Calculated properties

Within r2SCAN, Mg2Ag3PdAl4 [P1] is found to have a lattice constant a of 5.290 Å, a lattice constant b of 5.307 Å, a lattice constant c of 6.947 Å, a density of 5.723 g/cm³, a mean distance to the nearest neighbour of 2.652 Å and a shortest distance from Pd to its first shell of neighbours of 2.511 Å. Within r2SCAN, CoGe2 [Cmce] (+3% biaxial strain in the (100) plane) is found to have a lattice constant a of 10.56 Å, a lattice constant b of 5.767 Å, a lattice constant c of 5.770 Å, a density of 7.720 g/cm³, a mean distance to the nearest neighbour of 2.480 Å and a shortest distance from Co to its first shell of neighbours of 2.467 Å. In experiments on unstrained CoGe2 (face-centered orthorhombic), the density is 7.5 g/cm³. ordered SbSe1.5S0.5 [Cm] was studied in HSE06+D3, where its lattice constant a equals 16.05 Å, its lattice constant b equals 4.009 Å, its lattice constant c equals 12.22 Å, its density equals 5.284 g/cm³, its mean distance to the nearest neighbour equals 2.456 Å and its β of the conventional cell equals 125.0 °. Within r2SCAN+D3(BJ), ordered W0.5Mo0.5AsBr [P3m1] (under biaxial strain of +2% in the (0001) plane) is found to have a lattice constant a of 3.345 Å, a lattice constant c of 13.05 Å, a density of 7.739 g/cm³, a mean distance to the nearest neighbour of 2.576 Å, a shortest distance from Mo to its first shell of neighbours of 2.567 Å and a longest distance from Mo to its first shell of neighbours of 2.595 Å.